Simulation summary

compound & system & method & remark & charge state of lowest formation energy with EF at the silicon valence band edge [e] & equilibrium defect charge for the Fermi level at EC of Si [e] \\
\hline
Si(111)/SiO2 interface, model 2 & Si dangling bond (backed by three Si, a centre of the Pb family) near the interface, 1.1 Å into the Si from interface 2 & TASK & one site in one model; shallow levels aren't counted & 0.00 & -1 \\